ZrSe3 (P21/m) (+1.5% uniaxial strain along [100], other dimensions held) was studied in r2SCAN+D3(BJ), where its mean distance to the closest neighbouring atom equals 2.538 Å, its shortest Se–neighbor distance in the first coordination shell equals 2.346 Å and its longest Se bond length in the first coordination shell equals 2.915 Å.
A sheet of WMoTe4 (+0.8% biaxial strain in its plane) was studied in GGA-PBE, where its mean distance to the closest neighbouring atom equals 2.737 Å, its thickness excluding van der Waals radii equals 3.597 Å, its shortest Mo–neighbor distance in the first coordination shell equals 2.736 Å and its longest Mo bond length in the first coordination shell equals 2.738 Å.
Cd1 Nb2 O9 Sr3 (No. 164) (on the lattice of Sr3MgNb2O9) was studied in GGA-PBE, where its mean distance to the closest neighbouring atom equals 2.121 Å and its ⟨d_NN⟩ (Cd site, 6-fold coordination) equals 2.141 Å.
A freestanding sheet of Bi1 Sb5 Se9 (+0.8% uniaxial strain in its plane, at right angles to a shortest lattice vector) was studied in GGA-PBEsol, where its mean distance to the closest neighbouring atom equals 2.818 Å, its thickness excluding van der Waals radii equals 6.846 Å, its shortest Se–neighbor distance in the first coordination shell equals 2.754 Å, its longest Se bond length in the first coordination shell equals 3.003 Å and its resulting in-plane strain in the transverse direction equals -0.220 %.
Within GGA-PBEsol, ordered Hf0.5Zr0.25Ti0.25N (No. 65) (+5.4% shear strain between [001] and [010]) is found to have a mean distance to the closest neighbouring atom of 2.197 Å, a shortest Hf–neighbor distance in the first coordination shell of 2.219 Å and a longest Hf bond length in the first coordination shell of 2.228 Å.
Within GGA-PBE, In2AlBZrO6 (R3m) (on the lattice of Ag2AlBZrO6) is found to have a mean distance to the closest neighbouring atom of 1.806 Å and an avg. 1NN shell distance (In site) of 3.094 Å.
Within GGA-PBEsol, ordered Cd0.5Hg0.5ZrS3 (No. 155) (+1.6% biaxial strain in the (0001) plane, other dimensions held) is found to have a mean distance to the closest neighbouring atom of 2.516 Å, a shortest Cd–neighbor distance in the first coordination shell of 2.504 Å and a longest Cd bond length in the first coordination shell of 2.504 Å.
KNbO3 (Amm2) (+0.75% shear strain between [100] and [010]) was studied in GGA-PBEsol (remark: doubtful), where its mean distance to the closest neighbouring atom equals 2.077 Å and its longest K bond length in the first coordination shell equals 2.960 Å.
ordered In0.4Ga0.4Al0.2As (No. 8) (+1.5% uniaxial strain along [001], other dimensions held) was studied in r²SCAN, where its mean distance to the closest neighbouring atom equals 2.499 Å, its shortest In–neighbor distance in the first coordination shell equals 2.616 Å and its longest In bond length in the first coordination shell equals 2.654 Å.
Within GGA-PBEsol, zincblende AlAs (+2.25% biaxial strain in the (001) plane, other dimensions held) is found to have a mean distance to the closest neighbouring atom of 2.497 Å, a shortest Al–neighbor distance in the first coordination shell of 2.497 Å and a longest Al bond length in the first coordination shell of 2.497 Å.
B2 VFe (-1.5% biaxial strain in the (001) plane, other dimensions held) was studied in GGA-PBEsol, where its mean distance to the closest neighbouring atom equals 2.434 Å, its shortest Fe–neighbor distance in the first coordination shell equals 2.434 Å and its longest Fe bond length in the first coordination shell equals 2.434 Å.
Within LDA, Cd5 Te6 Zn1 (No. 156) (+2.25% biaxial strain in the (11-20) plane, other dimensions held) is found to have a mean distance to the closest neighbouring atom of 2.773 Å, a shortest Zn–neighbor distance in the first coordination shell of 2.657 Å and a longest Zn bond length in the first coordination shell of 2.751 Å.
Within PBE+D3(BJ), ordered ReS0.5Se1.5 (No. 156) (on the lattice of W2SSe3) is found to have a mean distance to the closest neighbouring atom of 2.483 Å and a ⟨d_NN⟩ (Re site, 6-fold coordination) of 2.502 Å.
cubic BaTiO3 (Pm-3m) (+3.6% shear strain between [001] and [110]) was studied in GGA-PBE, where its mean distance to the closest neighbouring atom equals 2.170 Å, its shortest Ti–neighbor distance in the first coordination shell equals 2.011 Å and its longest Ti bond length in the first coordination shell equals 2.011 Å.
Fe1 Mo2 (No. 69) (+3% uniaxial strain along [001], other dimensions held) was studied in GGA-PBE, where its mean distance to the closest neighbouring atom equals 2.654 Å, its shortest Fe–neighbor distance in the first coordination shell equals 2.654 Å and its longest Fe bond length in the first coordination shell equals 3.147 Å.
Mg2CeLa (Fm-3m) (+1% biaxial strain in the (001) plane, other dimensions held) was studied in GGA-PBEsol, where its mean distance to the closest neighbouring atom equals 3.355 Å, its shortest Mg–neighbor distance in the first coordination shell equals 3.355 Å and its longest Mg bond length in the first coordination shell equals 3.355 Å.
Ru3 Ta1 Ti2 (No. 65) (+1.5% shear strain between [001] and [100]) was studied in GGA-PBEsol, where its mean distance to the closest neighbouring atom equals 2.644 Å, its shortest Ru–neighbor distance in the first coordination shell equals 2.628 Å and its longest Ru bond length in the first coordination shell equals 2.695 Å.
C1 Sn1 Ta1 V1 (No. 25) (on the lattice of GeVCSn) was studied in GGA-PBE, where its mean distance to the closest neighbouring atom equals 2.134 Å and its ⟨d_NN⟩ (Ta site, 2-fold coordination) equals 2.576 Å.
Within GGA-PBE, O1 S3 Ti1 Zr1 (No. 38) (on the lattice of HfZrS3O) is found to have a mean distance to the closest neighbouring atom of 2.307 Å and a ⟨d_NN⟩ (Ti site, 2-fold coordination) of 2.096 Å.
Au2 P1 Pb1 Sb1 (No. 38) (on the lattice of Au2GePSb) was studied in GGA-PBEsol, where its mean distance to the closest neighbouring atom equals 2.413 Å and its avg. 1NN shell distance (Pb site) equals 2.911 Å.
Within GGA-PBEsol, O6 Sn1 Sr2 Ti1 (No. 123) (on the lattice of Ba2TiSnO6) is found to have a mean distance to the closest neighbouring atom of 2.160 Å and a ⟨d_NN⟩ (Sr site, 12-fold coordination) of 2.867 Å.
Mo3 S7 Se1 V1 (No. 8) (+3.38% shear strain between [001] and [010]) was studied in PBE+D3(BJ), where its mean distance to the closest neighbouring atom equals 2.373 Å, its shortest Mo–neighbor distance in the first coordination shell equals 2.378 Å and its longest Mo bond length in the first coordination shell equals 2.516 Å.
Within GGA-PBEsol, ordered Ga0.5Al1.5O3 (No. 146) (+3% uniaxial strain along [0001], other dimensions held) is found to have a mean distance to the closest neighbouring atom of 1.890 Å, a shortest Ga–neighbor distance in the first coordination shell of 1.927 Å and a longest Ga bond length in the first coordination shell of 2.114 Å.
Ge4 Si1 Sn1 (No. 5) (+1.8% shear strain between [100] and [010]) was studied in GGA-PBEsol, where its mean distance to the closest neighbouring atom equals 2.470 Å, its shortest Sn–neighbor distance in the first coordination shell equals 2.609 Å and its longest Sn bond length in the first coordination shell equals 2.713 Å.
Al1 Cu1 (No. 187) (+2.4% biaxial strain in the (0001) plane, other dimensions held) was studied in LDA, where its mean distance to the closest neighbouring atom equals 2.566 Å, its shortest Al–neighbor distance in the first coordination shell equals 2.566 Å and its longest Al bond length in the first coordination shell equals 2.797 Å.
B1 In1 N2 (No. 156) (on the lattice of GaBN2) was studied in GGA-PBEsol, where its mean distance to the closest neighbouring atom equals 1.611 Å and its ⟨d_NN⟩ (In site, 4-fold coordination) equals 1.952 Å.
Within GGA-PBEsol, MgZnO2 (Pmn21) (+2% biaxial strain in the (001) plane, other dimensions held) is found to have a mean distance to the closest neighbouring atom of 1.999 Å, a shortest Zn–neighbor distance in the first coordination shell of 1.999 Å and a longest Zn bond length in the first coordination shell of 2.015 Å.
Within GGA-PBE, a sheet of LaTe3 (+1% biaxial strain in its plane) is found to have a mean distance to the closest neighbouring atom of 3.227 Å, a thickness excluding van der Waals radii of 9.494 Å, a shortest La–neighbor distance in the first coordination shell of 3.292 Å and a longest La bond length in the first coordination shell of 3.437 Å.
B1 P2 Sb1 (No. 164) (on the lattice of AlBP2) was studied in PBE+D3(BJ), where its mean distance to the closest neighbouring atom equals 2.070 Å and its avg. 1NN shell distance (Sb site) equals 2.188 Å.
Mo1 O6 Te1 (No. 25) (on the lattice of WMoO6) was studied in GGA-PBEsol, where its mean distance to the closest neighbouring atom equals 1.853 Å and its ⟨d_NN⟩ (Te site, 5-fold coordination) equals 1.905 Å.
Within GGA-PBEsol, γ-TiCu (P4/nmm) (+2.25% biaxial strain in the (001) plane, other dimensions held) is found to have a mean distance to the closest neighbouring atom of 2.611 Å and a shortest Ti–neighbor distance in the first coordination shell of 2.645 Å.
Within rev-vdW-DF2, Cd2 O5 Sn1 Zn1 (No. 156) (on the lattice of ZnGe2SnO5) is found to have a mean distance to the closest neighbouring atom of 2.118 Å and a ⟨d_NN⟩ (Cd site, 3-fold coordination) of 2.221 Å.